CaY₂Al [#71] was studied in DFT (r2SCAN), where its interband imaginary permittivity ε″ at 3 eV equals 9.6 and its interband imaginary permittivity ε″ at 5 eV equals 4.9.

dibenzotetrathiafulvalene [#9] was studied in r2SCAN+rVV10, where its bulk modulus K equals 12 GPa.

Within DFT (r2SCAN), ZnSbF₅ [#15] is found to have a ΔE(VB1–VB2) of 0.26 eV.

Ba₆RhPtAg [#163] was studied in DFT (r2SCAN), where its minimum barium–rhodium bond distance d_min equals 3.06 Å, its minimum barium–platinum bond distance d_min equals 3.13 Å and its minimum barium–silver bond distance d_min equals 3.45 Å.

GeTe₂F₁₂ [#58] was studied in hybrid DFT (HSE06), where its theoretical band gap equals 6.7 eV.

Within r2SCAN+U, TiVO₄ [#8] is found to have a volume magnetization μ0M of 0.17 T.

Within r2SCAN+rVV10, CsLiZnCl₄ [#11] is found to have a minimum zinc–chlorine bond distance d_min of 2.22 Å, a minimum lithium–chlorine bond distance d_min of 2.33 Å and a minimum cesium–chlorine bond distance d_min of 3.35 Å.

Within r2SCAN+U, Li2FeF6 [P42/mnm] is found to have a theoretical direct gap Eg^dir of 0.88 eV.